Computed values

UWB4 (space group Cmmm), neutral U vacancy, 24-atom cell, from the pure elements / HSE06 (remark: doubtful: it includes the strain energy of another functional's geometry) / formation energy 5.2 eV